Computed values

Bi4Si3O12 (I-43d), Ir substituting for Si, 1 in 6 by WC => total spin magnetic moment of the cell 3 Bohr magnetons, highest spin moment of any atom 1.134 Bohr magnetons
zincblende MgSe, Hf_Mg defect, substitution level 1/27 by r²SCAN+rVV10 (remark: doubtful: the moment doesn't fit the electron count, so bands are partly filled on this k-mesh) => total spin magnetic moment of the cell 1.752 Bohr magnetons, highest spin moment of any atom 0.929 Bohr magnetons
WMo3Se8 (P-6m2), Sb substituting for W, 1 in 4 by MGGAC => total spin magnetic moment of the cell 1.005 Bohr magnetons, highest spin moment of any atom 0.243 Bohr magnetons
trigonal V5K3O14 (P31m), P_O defect (site 1 of 4), substitution level 1/28 by DFT-LDA => total spin magnetic moment of the cell 1 Bohr magnetons, highest spin moment of any atom 0.889 Bohr magnetons
monoclinic FeLiSi2O6 (C2/c), Ge_Fe defect, substitution level 1/4 by DFT (PBEsol) (remark: not the ground state) => total spin magnetic moment of the cell 14 Bohr magnetons, highest spin moment of any atom 3.773 Bohr magnetons
tetragonal AlInZrHf (P4mm), Fe_Al defect, substitution level 1/8 by DFT (PBEsol) (remark: doubtful) => total spin magnetic moment of the cell 0.871 Bohr magnetons
monoclinic U2CaSrO8 (P2/m), neutral Va_O defect (site 2 of 4), 24 atoms per supercell by DFT (PBEsol) => total spin magnetic moment of the cell 2 Bohr magnetons
tetragonal Mg2SiO4 (I-42d), N_O defect, substitution level 1/24 by r2SCAN meta-GGA => total spin magnetic moment of the cell 1 Bohr magnetons, highest spin moment of any atom 0.605 Bohr magnetons